{"compound": "Al2P3", "space_group": "C2/m", "method": "TPSS", "calculated band gap [eV]": 0.00}